Computed values

Calculations on an O vacancy (charge +1; the missing O was bonded to 1 In and 2 Ga; nearest metals Ga at 2.2 Å, In at 2.3 Å, Ga at 2.9 Å, In at 2.9 Å and Zn at 3.6 Å) in glassy InGaZnO4 with LAK on r²SCAN geometries (remark: not checked against measurements; a learned potential made the glass; this form is never the stable one in HSE06) yield an overall ESR hyperfine broadening from In, Ga and H nuclei (standard deviation σ) of 182.2 mT, a standard deviation of the full EPR spectrum due to In, Ga and H hyperfine splittings excluding the largest-contributing nucleus of 49.6 mT and a spin participation ratio (as a fraction of a cell of about 170 atoms) of 0.053.